Computed values

## intermetallic Ag5Cu4 in I4/mmm
DFT-PBEsol results
mean density of states in a window of roughly ±0.4 eV centred on EF: 0.300 states/eV per atom

## intermetallic IrAl3 in P63/mmc, antimony substituting for iridium (SbIr), x_Sb = 25%
EV93 results
mean density of states in a window of roughly ±0.4 eV centred on EF: 0.263 states/eV per atom

## intermetallic La3PdCu3 in C2, barium substituting for lanthanum (BaLa) (12-fold site), 1 out of 15
DFT-r2SCAN results
mean density of states in a window of roughly ±0.4 eV centred on EF: 0.787 states/eV per atom

## NiTeO in P4/nmm, nitrogen substituting for oxygen (NO), x_N = 25%
DFT-r2SCAN results
mean density of states in a window of roughly ±0.4 eV centred on EF: 0.651 states/eV per atom

## intermetallic Ag9Al2Sn in P4/mmm, gallium substituting for aluminum (GaAl), 1 out of 4
DFT-PBEsol results
mean density of states in a window of roughly ±0.4 eV centred on EF: 0.299 states/eV per atom

## Zr4Ru7Si6 (zirconium ruthenium silicide) in Im-3m
OFR2 results
mean density of states in a window of roughly ±0.4 eV centred on EF: 0.645 states/eV per atom

## PdAsO4 in I41md, Sn substituting for As, 1 in 6
DFT-PBEsol results
mean density of states in a window of roughly ±0.4 eV centred on EF: 0.303 states/eV per atom

## intermetallic PdCu5Zn6 in C2/m, gold substituting for zinc (AuZn) (next to 6 Cu, 2 Pd and 4 Zn), 1 out of 18
HSE12s results
remark: doubtful: it relaxed to a cell whose proportions differ from the given one's by over 8%
mean density of states in a window of roughly ±0.4 eV centred on EF: 0.215 states/eV per atom

## A15 Cr3Ir, platinum substituting for iridium (PtIr), 1 out of 8
DFT-HSE06 results
mean density of states in a window of roughly ±0.4 eV centred on EF: 0.877 states/eV per atom

## Al8N4As3P in Cm
DFT-PBEsol results
mean density of states in a window of roughly ±0.4 eV centred on EF: 0.130 states/eV per atom
enthalpy of mixing ΔH_mix from the Pmn21 end members Al2NP and Al2NAs: 3.162 meV atom⁻¹

## intermetallic Ti2MoCo in Fm-3m, vanadium substituting for titanium, 1 out of 16
r2SCAN+SOC results
mean density of states in a window of roughly ±0.4 eV centred on EF: 0.832 states/eV per atom

## intermetallic NiCu6Al in P4/mmm, silver substituting for copper (AgCu) (next to 2 Al, 8 Cu and 2 Ni), 1 out of 24
DFT-HSE06 results
mean density of states in a window of roughly ±0.4 eV centred on EF: 0.280 states/eV per atom

## Cs2Zn7CdP2As4 in Fmm2
DFT-PBEsol results
mean density of states in a window of roughly ±0.4 eV centred on EF: 0.097 states/eV per atom
enthalpy of mixing ΔH_mix from the P4/mmm end members CsZn4PAs2 and CsCd4PAs2: 10.86 meV atom⁻¹

## intermetallic La2Ir5Ni5 in Pmmm, copper substituting for iridium (CuIr) (next to 4 Ir and 4 Ni), 1 out of 10
DFT-PBEsol results
mean density of states in a window of roughly ±0.4 eV centred on EF: 0.968 states/eV per atom

## BaCa2Au2 in I4/mmm, Cd substituting for Au, 1 in 10
vdW-DF2 results
mean density of states in a window of roughly ±0.4 eV centred on EF: 0.843 states/eV per atom

## MgSc2CSn in P2/m, cadmium substituting for magnesium (CdMg), 1 out of 6
DFT-HSE06 results
mean density of states in a window of roughly ±0.4 eV centred on EF: 0.112 states/eV per atom